Calculated properties

formula  case  functional  remark  adsorption energy for molecular (undissociated) adsorption, negative if favorable [eV]
amorphous SiO2 with 4.1 OH per nm²  trimethylaluminium adsorbed on a full inhibitor layer of bis(dimethylamino)dimethylsilane (bound by SiMe2(NMe2)2 + H* → SiC4H12N* + C2H7N; 2.1 per nm²), 1.45 nm² cell  ωB97M-V//r2SCAN+rVV10  not checked against measurements; one patch of a glass that a learned potential made; the slab has a lower form  -1.30
NH₂/OH/NH-terminated amorphous Si₂N₂O (1.7, 3.4 and 3.4 groups/nm², respectively)  (dimethylamino)trimethylsilane adsorbed, A = 1.18 nm² per cell  HSE06-D3(BJ)//r2SCAN+rVV10  not checked against measurements; one patch of a glass that a learned potential made; the slab has a lower form  -0.86